| Compound | System | Theory | Remark | In-plane stress along the cell's 3.01 Å edge (of the equally strained bulk crystal, positive if tensile) [GPa] | In-plane stress perpendicular to the cell's 3.01 Å edge (of the equally strained bulk crystal, positive if tensile) [GPa] | In-plane shear stress magnitude along the cell's 3.01 Å edge (of the equally strained bulk crystal) [GPa] | Surface stress along the cell's 3.01 Å edge (positive if tensile) [N/m] | Surface stress perpendicular to the cell's 3.01 Å edge (positive if tensile) [N/m] | Magnitude of the shear surface stress along the cell's 3.01 Å edge [N/m] |
|---|---|---|---|---|---|---|---|---|---|
| a free-standing (100) film of 6 cation layers cut from rutile (P42/mnm) TiO2 | at +2% biaxial strain, bare | r2SCAN+rVV10 | not checked against measurements | 9.31 | 4.54 | 0.14 | 1.16 | -2.42 | 0.04 |